Computed values

At the r2SCAN with spin–orbit coupling + Boltzmann transport with a constant mean free path level, MAX-phase Zr2InN (at the r2SCAN equilibrium geometry) (remark: the same calculation in r2SCAN missed its lab check) shows an ordinary Hall effect (OHE) coefficient in a weak a-axis magnetic field at 295 K (negative for electrons) of -2.56 ×10⁻¹⁰ m³/C, an initial slope dρ_H/dB of the ordinary Hall resistivity at 295 K for B ∥ c (negative if electron-like) of -4.81 ×10⁻¹⁰ m³/C and an orientation-averaged normal Hall coefficient at 295 K (low field, negative for n-type conduction) of -3.31 ×10⁻¹⁰ m³/C.

According to r2SCAN with spin–orbit coupling + Boltzmann transport with a constant mean free path, hexagonal SnTaS2 [P63/mmc, No. 194] (at the r2SCAN equilibrium geometry) (remark: the same calculation in r2SCAN missed its lab check; may not be converged; so anisotropic that a polycrystal's value can lie far from the mean) has an ordinary Hall effect (OHE) coefficient in a weak a-axis magnetic field at 295 K (negative for electrons) of 5.86 ×10⁻¹⁰ m³/C, an initial slope dρ_H/dB of the ordinary Hall resistivity at 295 K for B ∥ c (negative if electron-like) of 4.49 ×10⁻¹⁰ m³/C and an orientation-averaged normal Hall coefficient at 295 K (low field, negative for n-type conduction) of 5.40 ×10⁻¹⁰ m³/C.

At the HSE06 + Boltzmann transport with a constant mean free path level, orthorhombic LiSrGe2 [Pnma, No. 62] (r2SCAN cell and atomic positions, with c > a > b) (remark: the same calculation in r2SCAN missed its lab check; a component's sign depends on the scattering that is assumed; so anisotropic that a polycrystal's value can lie far from the mean) shows an ordinary Hall effect (OHE) coefficient in a weak a-axis magnetic field at 295 K (negative for electrons) of -6.31 ×10⁻¹⁰ m³/C, a weak-field ordinary Hall coefficient at 295 K with the magnetic field along the b axis of -4.86 ×10⁻¹⁰ m³/C, an initial slope dρ_H/dB of the ordinary Hall resistivity at 295 K for B ∥ c (negative if electron-like) of -0.359 ×10⁻¹⁰ m³/C and an orientation-averaged normal Hall coefficient at 295 K (low field, negative for n-type conduction) of -3.84 ×10⁻¹⁰ m³/C.

According to HSE06 + Boltzmann transport with a constant mean free path, MoPt [Pmma] (r2SCAN structure, axes b < a < c) (remark: the same calculation in r2SCAN missed its lab check; so anisotropic that a polycrystal's value can lie far from the mean) has an ordinary Hall effect (OHE) coefficient in a weak a-axis magnetic field at 295 K (negative for electrons) of 2.86 ×10⁻¹⁰ m³/C, a weak-field ordinary Hall coefficient at 295 K with the magnetic field along the b axis of 3.48 ×10⁻¹⁰ m³/C, an initial slope dρ_H/dB of the ordinary Hall resistivity at 295 K for B ∥ c (negative if electron-like) of 0.786 ×10⁻¹⁰ m³/C and an orientation-averaged normal Hall coefficient at 295 K (low field, negative for n-type conduction) of 2.37 ×10⁻¹⁰ m³/C.

According to HSE06 + Boltzmann transport with a constant relaxation time, tetragonal LaCu2Ge2 [I4/mmm, No. 139] (at the r2SCAN equilibrium geometry) (remark: the same calculation in r2SCAN missed its lab check on Hall coefficients for a constant mean free path) has an ordinary Hall effect (OHE) coefficient in a weak a-axis magnetic field at 295 K (negative for electrons) of 3.13 ×10⁻¹⁰ m³/C, an initial slope dρ_H/dB of the ordinary Hall resistivity at 295 K for B ∥ c (negative if electron-like) of 0.646 ×10⁻¹⁰ m³/C and an orientation-averaged normal Hall coefficient at 295 K (low field, negative for n-type conduction) of 2.30 ×10⁻¹⁰ m³/C.

At the PBEsol + Boltzmann transport with a constant mean free path level, hexagonal Pd2Si [P-62m, No. 189] (at the r2SCAN equilibrium geometry) (remark: the same calculation in r2SCAN missed its lab check; the mean Hall coefficient's sign depends on the scattering that is assumed) shows an ordinary Hall effect (OHE) coefficient in a weak a-axis magnetic field at 295 K (negative for electrons) of 5.85 ×10⁻¹⁰ m³/C, an initial slope dρ_H/dB of the ordinary Hall resistivity at 295 K for B ∥ c (negative if electron-like) of -4.89 ×10⁻¹⁰ m³/C and an orientation-averaged normal Hall coefficient at 295 K (low field, negative for n-type conduction) of 2.27 ×10⁻¹⁰ m³/C.

At the HSE06 + Boltzmann transport with a constant mean free path level, Ti2GeC MAX phase (at the r2SCAN equilibrium geometry) (remark: the same calculation in r2SCAN missed its lab check; a component's sign depends on the scattering that is assumed) shows an ordinary Hall effect (OHE) coefficient in a weak a-axis magnetic field at 295 K (negative for electrons) of -1.66 ×10⁻¹⁰ m³/C, an initial slope dρ_H/dB of the ordinary Hall resistivity at 295 K for B ∥ c (negative if electron-like) of -1.88 ×10⁻¹⁰ m³/C and an orientation-averaged normal Hall coefficient at 295 K (low field, negative for n-type conduction) of -1.73 ×10⁻¹⁰ m³/C.

At the PBEsol + Boltzmann transport with a constant relaxation time level, Nb2CP [P63/mmc] (r2SCAN structure) (remark: the same calculation in r2SCAN missed its lab check on Hall coefficients for a constant mean free path) shows an ordinary Hall effect (OHE) coefficient in a weak a-axis magnetic field at 295 K (negative for electrons) of -2.89 ×10⁻¹⁰ m³/C, an initial slope dρ_H/dB of the ordinary Hall resistivity at 295 K for B ∥ c (negative if electron-like) of -1.59 ×10⁻¹⁰ m³/C and an orientation-averaged normal Hall coefficient at 295 K (low field, negative for n-type conduction) of -2.46 ×10⁻¹⁰ m³/C.